- otherwise H-terminated Si(110), band of the umbrella of SiH3 bonded to Si (one mode per cell) at the reacting site after the step Si2H6(g) → Si2H5* + H* (at two bonded surface atoms (bare Ge and bare Ge)), 1.3 nm² cell: PBEsol (remark: not checked against measurements; the product may have lower forms) out-of-plane IR intensity per cell 27 km/mol
- amorphous SiO₂ with 4.1 OH/nm², band of the symmetric Si-Cl stretch of Cl bonded to Si (one mode per cell) at the reacting site after the step O-H* + Si2Cl6 → O-Si(SiCl3)Cl2* + HCl (SiCl3 = trichlorosilyl), 1.5 nm² cell: PBEsol (remark: not checked against measurements; one small patch, and a learned potential made the glass; the product may have lower forms; less sure, as it couples to atoms that were held) out-of-plane IR intensity per cell 15 km/mol